tetragonal Al10Cu2Pt3 (I4/mmm, no. 139), neutral missing aluminum atom (next to 4 Cu), 30-atom simulation cell by PBEsol → density of states within about 0.4 eV of the Fermi level 0.389 states/eV per atom
tetragonal BaIn2PdPt(100) slab (P4/nmm, no. 129), 4.7-Å-thick slab by r2SCAN → work function 2.86 eV
Nb4AlGeC2 (P-6m2), (11-20) surface, 4.7 Å film by PBEsol (remark: doubtful) → density of states within about 0.2 eV of the Fermi level 0.455 states/eV per atom
trigonal AgCu2Ru(11-20) slab (P3m1, no. 156), 5.3-Å-thick slab by BEEF-vdW → work function 4.53 eV
AgCuAl3 (I4mm), (110) surface, 11.9 Å film by PBEsol (remark: doubtful) → density of states within about 0.2 eV of the Fermi level 0.457 states/eV per atom
In3GaAl2Sb6 (Pmm2), P substituting for Sb (site 3 of 4), 1 in 24 by LDA (remark: doubtful: it includes the strain energy of another functional's geometry) → substitution energy -0.28 eV
AgCaGe2, (010) slab, thickness: approx. 8 Å, indexing: ordered cell, substitution: Cd for outermost Ag by HSE06 → calculated band gap 0.00 eV
InCuHfS3 (P21/m) by r2SCAN (remark: doubtful) → mean electron effective mass 0.81 electron masses